Crystal & Symmetry & Case & Method & Remark & Result & expt. \\
\hline
Ni$_2$CuAl & #225 & - & EAM (force field) & - & bulk modulus K 94 GPa & - \\
Pb$_3$O$_4$ & #55 & - & r2SCANh & - & theoretical direct band gap 2.539 eV & - \\
SrAl$_2$P$_2$ & #194 & - & GW (G₀W₀@r2SCAN) & - & theoretical bandgap energy 0.92 eV & - \\
ReRh$_2$ & #63 & - & optB88-vdW & - & theoretical bandgap energy 0.00 eV & - \\
Fe$_5$SiAs & #123 & biaxially strained by -3% in the (001) plane, cell otherwise fixed & DFT-PBEsol & - & magnetic moment per atom 1.18 Bohr magnetons per atom & - \\
Hf$_3$CuAl$_3$Si$_2$ & #189 & - & DFT-r2SCAN & doubtful & ab-plane electron-phonon resistivity at 300 K 61.00 μΩ-cm; phonon contribution to the c-axis resistivity at 300 K 63.89 μΩ-cm; EPC constant λ 0.165; electron mean free path at 300 K 10.81 nm & - \\
LaTaO$_4$ & #13 & - & DFT-HSE06 & - & theoretical direct band gap 5.827 eV & - \\
C$_5$H$_3$ClN$_2$O$_2$ & #1 & pressure: 6 GPa & HSE06+D3(BJ) & - & theoretical bandgap energy 3.33 eV & - \\
Pb$_4$CdSTe$_4$ & #166 & - & DFT-r2SCAN & - & average volume per atom 31.7 Å^3/atom & - \\
GaAl$_2$Sb$_3$ & #44 & - & PET-OMAD-S (machine-learned potential) & - & Voigt–Reuss–Hill shear modulus 28.25 GPa; Young's modulus E in the Hill approximation 70.76 GPa; ν$_H$ 0.253; Vickers hardness H$_V$ from an empirical formula 4.265 GPa; longitudinal sound velocity v$_l$ (polycrystalline) 4.271 km s⁻¹; S-wave velocity of the polycrystalline material 2.458 km s⁻¹ & - \\
rhombohedral Al$_4$C$_3$ & - & shear strain of +3.6% between the [0001] and [11$\bar{2}$0] directions & DFT-PBEsol & - & min. optical phonon freq. at Γ (imag. as negative) 162.8 1/cm; direction-averaged optical dielectric constant 8.127; isotropically averaged refractive index n(λ → ∞) 2.851 & unstrained Al4C3 (R-3m): refractive index 2.7 (at 589 nm, single value) \\
K$_2$AgIrH$_6$ & #164 & - & MACE-MPA-0 (machine-learned potential) & without LO-TO splitting & ω$_{max}$(Γ) 1908 1/cm & - \\